Calculated properties

PBE0 predicts that Hg₄ZnSSe₄ (No. 160) (same cell size and shape as Cd₄ZnSSe₄) has a calculated Eg (direct) of 0.757 eV.
SevenNet-l3i5 (machine-learned potential) predicts that SrSnN₂O₈ (No. 12) has a ΔEf of -0.85 eV/atom.